Simulation summary

DFT (r2SCAN) gives the ruthenium 3d core state in full-Heusler Ru<sub>2</sub>VGa (reference: ruthenium, in space group 194) a binding energy from the Fermi level of 279.86 eV, a binding energy shift of -0.14 eV, an initial state part of the shift of -0.40 eV and a screening part of the shift of 0.26 eV.

hybrid DFT (HSE06) gives the boron 1s core state in CrB-type VB (Cmcm) a binding energy from the Fermi level of 187.35 eV.

DFT (r2SCAN) gives the rhodium 3d core state in L12 VRh<sub>3</sub> (reference: rhodium, in space group 225) a binding energy from the Fermi level of 307.26 eV, a binding energy shift of 0.06 eV, an initial state part of the shift of -0.06 eV and a screening part of the shift of 0.12 eV.

DFT (r2SCAN) predicts that the gold 4f core state in η-AuSn<sub>4</sub> (Ccce) (reference: gold, in space group 225) has a binding energy from the Fermi level of 85.07 eV, a binding energy shift of 1.07 eV, an initial state part of the shift of 1.17 eV and a screening part of the shift of -0.09 eV.

hybrid DFT (HSE06) gives the molybdenum 3d5/2 core state in W<sub>3</sub>Mo (P4/mmm) a binding energy from the Fermi level of 226.90 eV.

hybrid DFT (HSE06) predicts that the oxygen 1s core state in Ti<sub>6</sub>O (P-31c) has a binding energy from the Fermi level of 531.41 eV.

DFT (r2SCAN) predicts that the calcium 2p core state in CaMnBi<sub>2</sub> (P4/nmm) (reference: calcium, in space group 225) has a binding energy from the Fermi level of 346.00 eV, a binding energy shift of -0.20 eV, an initial state part of the shift of -0.43 eV and a screening part of the shift of 0.23 eV.

DFT (r2SCAN) gives the yttrium 3d core state in YRh<sub>2</sub>Si<sub>2</sub> (I4/mmm) (reference: yttrium, in space group 194) a binding energy from the Fermi level of 156.09 eV, a binding energy shift of 0.29 eV, an initial state part of the shift of -0.06 eV and a screening part of the shift of 0.35 eV.

DFT (r2SCAN) gives the Al 2p core level of beta1-Cu3Al (Fm-3m) (reference: aluminium, in space group 225) a binding energy from the Fermi level of 72.62 eV, a binding energy shift of -0.08 eV, an initial state part of the shift of -0.41 eV and a screening part of the shift of 0.33 eV.

DFT (r2SCAN) gives the tin 3d core state in Ni<sub>3</sub>Sn<sub>4</sub> (C2/m) (reference: white tin, in space group 141) a binding energy from the Fermi level of 484.90 eV, a binding energy shift of 0.00 eV, an initial state part of the shift of -0.14 eV and a screening part of the shift of 0.14 eV.

hybrid DFT (HSE06) predicts that the Al 2p3/2 core level of Ru2Al3 (I4/mmm) has a binding energy from the Fermi level of 72.09 eV.

DFT (r2SCAN) gives the P 2p core level of BaNi2P4 (I4/mmm) (reference: CoP, in space group 62) a binding energy from the Fermi level of 128.91 eV, a binding energy shift of -0.59 eV, an initial state part of the shift of -0.69 eV and a screening part of the shift of 0.10 eV.